Simulation summary

Task: estimate the RPBE//r2SCAN+rVV10 result for the reaction GeCl2(g) → GeCl2* (addition to dangling bonds; the Ge atom bridges the two sites) at two bonded surface atoms (bare Si and bare Si) on otherwise H-covered Si(110) (1.25 nm² cell) (remark: not checked against measurements; one of the step's bonds has already formed).
Answer: E_ads of the unreacted molecule (negative = bound) -0.36 eV